Simulation summary

non-crystalline In-Zn oxide of metal composition In:Zn = 1:5, H atom (neighbours Zn at 1.61 Å (which has 3 O), Zn at 1.68 Å (3 O), Zn at 2.13 Å (5 O); nearest O at 2.50 and 2.54 Å) at an O vacancy with one H 4.0 Å away (charge -1; as H on metal; the missing O was bonded to 4 Zn; the metals nearest to the vacant site are In at 1.9 Å, Zn at 2.0 Å, Zn at 2.0 Å, Zn at 2.0 Å and In at 3.2 Å)
functional: DFT (r2SCAN)
remark: such values missed their lab check, which had only other elements; a learned potential made the glass; it may ionize in a larger cell; metals trap two of the electrons, and in HSE06 such forms are almost never as stable as charge +1
quadrupolar coupling C_Q(²H): 0.088 MHz
η_Q: 0.28